Crystal & Space group & System & Functional & Remark & Result \\
\hline
(100)-oriented ScHfIr$_{2}$ surface & I4/mmm & 8.8 Å thin film & hybrid DFT (HSE06) & doubtful & electronic density of states near the Fermi level (within about 0.2 eV) 0.490 states/eV per atom \\
Au3Ag2In & P-6m2 & - & SevenNet-l3i5 (machine-learned potential) & - & heat of formation 0.0 eV per atom \\
scandium orthotantalate (ScTaO$_{4}$) & P2/m & two-dimensional crystal, number of layers: 2 & HSE06+D3(BJ) & - & calculated bandgap energy 5.1 eV \\
Zr2TaSi2 & P4/mbm & - & vdW-DF-C09 & doubtful: it includes the strain energy of another functional's geometry & heat of formation -0.9 eV per atom \\
Ti2CSb & R-3m & (11-20) surface, 9.6 Å film & HISS & doubtful: it includes the strain energy of another functional's geometry & surface formation energy 1.7 J m-2 \\
Ta$_{2}$NbW$_{3}$C$_{6}$ & Cm & - & GAM & - & electronic density of states near the Fermi level (within about 0.4 eV) 0.545 states/eV per atom \\
YPd2Ge2 & I4/mmm & - & rev-vdW-DF2 & - & electronic density of states near the Fermi level (within about 0.2 eV) 0.518 states/eV per atom \\
Mg$_{3}$Nb$_{6}$O$_{11}$ & P$\bar{3}$m1 & Nb-site Ta, 1/12 substitution & DFT (r2SCAN) & - & cell length a 6.050 angstrom; lattice constant c 7.466 angstrom; average of the 5 shortest interatomic distances from the doping site 2.113 angstrom; ΔV/V (per-atom volumes) -0.015 % \\
Mn$_{3}$V$_{9}$Si$_{4}$ & Pm$\bar{3}$m & - & DFT-PBEsol & - & heat of formation -0.3 eV per atom \\
Mg$_{2}$ZnCdS$_{3}$Se & P4/mmm & - & DFT (r2SCAN) & - & single-crystal elastic constant C33 141.2 GPa; single-crystal elastic constant C44 48.10 GPa; Hill-averaged Poisson ratio 0.256; aggregate compressional wave velocity V$_{P}$ 5.693 km/s; transverse sound velocity v$_{t}$ of the polycrystalline aggregate 3.262 km/s; θ$_{D}$ from the mean sound velocity 405.6 K \\
(010)-oriented BaBi$_{2}$O$_{6}$ surface & Fddd & 6.1 Å thin film & DFT (r2SCAN) & - & ionisation energy 6.4 eV \\
NdSeF & P4/nmm & - & HSE12s & - & calculated largest gap near E$_{F}$ 1.595 eV; calculated electronic gap between occupied and empty levels 1.595 eV; largest atomic spin magnetic moment 2.951 μ_B \\
Ba2AuP & Fm-3m & - & hybrid DFT (HSE06) & - & electron band mass 0.16 m_e \\
Au$_{5}$Cu$_{3}$ & Cmmm & - & rev-vdW-DF2 & - & electronic density of states near the Fermi level (within about 0.4 eV) 0.303 states/eV per atom \\
(100)-oriented YNiCuSi$_{2}$ surface & I$\bar{4}$m2 & 11.8 Å thin film & r2SCAN+rVV10 & - & electronic density of states near the Fermi level (within about 0.2 eV) 0.496 states/eV per atom \\
MnAu5Cu6 & Immm & (001) surface, 5.9 Å film & hybrid DFT (HSE06) & doubtful: it includes the strain energy of another functional's geometry & surface formation energy 1.1 J m-2 \\